Calculated properties

Calculations on Na3MoCl6 (P-31c) with r²SCAN with spin–orbit coupling yield an orbital magnetic moment of chlorine with spins along c of 0.002 μB and a Cl orbital magnetic moment (spin quantization axis along [1 −1 0]) of 0.002 μB.
With r²SCAN, we obtain for Ca6GaSb2 (P-62m) a total magnon bandwidth W_mag of 508 meV.
With r²SCAN, we obtain for tetragonal Mg2Ir5GeB2 (P4/mbm) a ηQ(B) of 0.46 and a highest NQR transition frequency for B of 0.118 MHz.
Calculations on monoclinic Fe2Pd8Cu (C2/m) with r²SCAN with spin–orbit coupling yield a μ_orb of Fe (spins ∥ b) of 0.058 μB, a μ_orb of Cu (spins ∥ b) of 0.002 μB, a m_orb(Fe) for M ∥ [0.82 0 1] of 0.061 μB and a m_orb(Cu) for M ∥ [0.82 0 1] of 0.003 μB.
With r²SCAN, we obtain for trigonal Th2CH (P3m1) a calculated band gap with SOC of 0.00 eV.
Calculations on BaIr2In2 (I4/mmm) with r²SCAN yield an electric field gradient Vzz at Ir of 5.48 ×10²¹ V/m² and a ηQ(Ir) of 0.00.
Calculations on Nb on Ti's site in BaTiO3 (C2221) (site 4a at 0.03 0 0, in the growth that favours it most) with r²SCAN with HSE06 band edges (remark: further charges may be stable) yield a defect formation enthalpy with the Fermi energy at midgap of -1.26 eV.
With r²SCAN with spin–orbit coupling, we obtain for hole carriers in monoclinic Nb2P4O15 (P21) (remark: The holes are so heavy that they may hop rather than move in bands, which the calculation assumes) a (PF/τ)_max (600 K) of 1.9 ×10¹⁰ W/(m K² s).
Calculations on monoclinic ZnInGeAs3 (Cm) with HSE06 with spin–orbit coupling yield a thermoelectric power of the undoped crystal along its lowest-resistivity direction at 300 K of -169 uV/K, a thermoelectric power of the undoped crystal along its lowest-resistivity direction at 600 K of -107 uV/K, a thermoelectric power of the undoped crystal along its lowest-resistivity direction at 900 K of -110 uV/K, an intrinsic Seebeck coefficient along the second most conductive axis at 300 K of -368 uV/K and an intrinsic Seebeck coefficient along the second most conductive axis at 600 K of -192 uV/K.
With r²SCAN with spin–orbit coupling, we obtain for mobile electrons in 27R-silicon carbide (R3m) a thermopower at 900 K for a doping level of 1e+18 cm⁻³ of -608 uV/K, a thermopower at 900 K for a doping level of 1e+19 cm⁻³ of -410 uV/K, a thermopower at 900 K for a doping level of 1e+20 cm⁻³ of -216 uV/K and a thermopower at 900 K for a doping level of 1e+21 cm⁻³ of -90 uV/K.
With r²SCAN, we obtain for monoclinic CaPtZn11 (C2/m) a universal anisotropy index (5G_V/GR + KV/KR − 6) of 0.84.
With r²SCAN, we obtain for Cr2Pd9Au (P4/mmm) an electric field gradient Vzz at Au of 2.30 ×10²¹ V/m² and a ηQ(Au) of 0.00.
With r²SCAN+rVV10, we obtain for Cu2CdGeTeSe3 (Cm) a per-axis rms displacement of Cu atoms from equilibrium at 298 K of 0.138 angstrom, a per-axis rms displacement of Cd atoms from equilibrium at 298 K of 0.134 angstrom, a per-axis rms displacement of Ge atoms from equilibrium at 298 K of 0.098 angstrom, a per-axis rms displacement of Te atoms from equilibrium at 298 K of 0.108 angstrom and a per-axis rms displacement of Se atoms from equilibrium at 298 K of 0.108 angstrom.
With r²SCAN, we obtain for rhombohedral ZnSnAsP (R3m) a u_rms,∥c(Zn, 298 K) of 0.117 angstrom, a root-mean-square displacement of zinc perpendicular to the c axis at 298 K of 0.107 angstrom, a u_rms,∥c(Sn, 298 K) of 0.102 angstrom, a root-mean-square displacement of tin perpendicular to the c axis at 298 K of 0.097 angstrom, a u_rms,∥c(As, 298 K) of 0.092 angstrom and a root-mean-square displacement of arsenic perpendicular to the c axis at 298 K of 0.099 angstrom.
With r²SCAN+rVV10, we obtain for monoclinic AuIn5Se8 (C2) an electric field gradient Vzz at Au of 5.05 ×10²¹ V/m², a ηQ(Au) of 0.41, an absolute value of eQV_zz/h at the gold nucleus of 66.8 MHz and a highest NQR transition frequency for Au of 34.3 MHz.
Calculations on monoclinic CoPd6Pt (C2/m) with r²SCAN yield an electric field gradient Vzz at Pt of -2.36 ×10²¹ V/m² and a ηQ(Pt) of 0.85.
With r²SCAN, we obtain for tetragonal Sc3Ir2Ag (P4/mmm) an electric field gradient Vzz at Ir of 1.44 ×10²¹ V/m², a ηQ(Ir) of 0.00, an absolute value of eQV_zz/h at the iridium nucleus of 28.4 MHz and a highest NQR transition frequency for Ir of 14.2 MHz.
With r²SCAN+rVV10, we obtain for rhombohedral KAuCl2 (R-3m) an absolute value of eQV_zz/h at the gold nucleus of 501 MHz and a highest NQR transition frequency for Au of 251 MHz.
Calculations on cubic HfFe4In (F-43m) with r²SCAN yield a universal anisotropy index (5G_V/GR + KV/KR − 6) of 2.1.
With r²SCAN with spin–orbit coupling, we obtain for tetragonal Mn2Ni4Zn2C (I4/mmm) a magnetocrystalline anisotropy constant of -1.26 MJ/m³ and a magneto-crystalline anisotropy energy E_MCA of -0.13 meV per magnetic atom.
With r²SCAN+rVV10 shifted to the HSE06 gap, we obtain for C22H36N6NiO2S4 (P-1) an ideal PCE at 0.5 μm absorber thickness (direct transitions only) of 12.0 %.
Calculations on tetragonal Ti4MnBi2 (I4/mcm) with r²SCAN with spin–orbit coupling yield a magnetocrystalline anisotropy constant of -1.40 MJ/m³ and a magneto-crystalline anisotropy energy E_MCA of -1.2 meV per magnetic atom.
Calculations on the W(Bi) defect in monoclinic Ca2BiGaO6 (P21/c) (assuming phase equilibrium with the bulk decomposition products) with r²SCAN with HSE06 band edges (remark: further charges may be stable) yield a defect formation enthalpy with the Fermi energy at midgap of -0.45 eV.
Calculations on quadruple perovskite CaCu3Mn4O12 (at 600 kelvin) with r²SCAN+U yield a percentage contribution of four-phonon processes to the scattering of heat-carrying phonons of 8 and a wave-like tunneling share of κL in percent of 12.